formula  space group  functional  formation energy [eV atom⁻¹]  observed
KAlO2  Ima2  r2SCAN+rVV10  -2.84  KAlO2 (Pbca): formation enthalpy = -1141 kJ/mol (298 K)